At the r2SCAN + spin-orbit coupling level, triclinic Hg2P2O7·2H2O (space group P-1) shows a spin splitting of the valence band of 0.00 meV, a linear-in-k valence-band spin-splitting parameter of 0.00 eV Å, a conduction-band spin splitting of 0.00 meV and a spin-splitting coefficient α for conduction electrons of 0.00 eV Å.